* reaction Al(CH3)3Cl* + ZrCpCl2* → Zr(CH3)CpCl2* + Al(CH3)2Cl* on Al-terminated D023-ZrAl3(110): optB88-vdW//rev-vdW-DF2 (remark: the same calculation in rev-vdW-DF2 missed its lab check) transition-state energy relative to the separately adsorbed reactants 1.00 eV
* the reaction RhCl3* + Si* → RhCl2* + SiCl* on Rh(111) precovered with 9.9 Si per nm², 1.01 nm² cell: r2SCAN+rVV10//rev-vdW-DF2 (remark: the same calculation in rev-vdW-DF2 missed its lab check on clean surfaces' barriers; a bond is so stretched that an adsorbate may be little more than its pieces; it may split as it lands; the slab's lower magnetic state isn't used) transition-state energy relative to the separately adsorbed reactants 0.57 eV